Calculated properties

With a mean-field microkinetic model on rev-vdW-DF2 (worse than guessing on published processes), we obtain for HfN thermal ALD with alternating HfF$_{4}$ and NH$_{3}$ pulses, HfF$_{4}$ first, on HfN(100) with mixed Hf–N termination (doses: 10 Pa for 2 s then 100 Pa for 10 s, with 5 s purges) (remark: this model missed its lab check; the model lacks some of a nitride's states, so a lack of growth may be false; saturation is unsure, as dense layers rebuild the surface; no growth of HfN; that may be false, as this functional puts deposition too far uphill) a net growth per cycle of hafnium at a deposition temperature of 300 °C of 0.00 atoms/nm², a net growth per cycle of nitrogen at a deposition temperature of 300 °C of 0.00 atoms/nm², a net growth per cycle of hafnium at a deposition temperature of 400 °C of 0.00 atoms/nm² and a net growth per cycle of nitrogen at a deposition temperature of 400 °C of 0.00 atoms/nm².
With a mean-field microkinetic model on RPBE//rev-vdW-DF2 (worse than guessing on published processes), we obtain for thermal HfSi ALD on Si-terminated HfSi(210) (b < c < a) using a HfF$_{4}$/SiH$_{3}$Cl pulse sequence (doses: 10 Pa for 2 s then 100 Pa for 10 s, with 5 s purges) (remark: this model missed its lab check; some by-products' volatility is assumed; no growth of HfSi; that may be false, as this functional puts deposition too far uphill) a net growth per cycle of hafnium at a deposition temperature of 400 °C of 0.00 atoms/nm² and a net growth per cycle of silicon at a deposition temperature of 400 °C of 0.00 atoms/nm².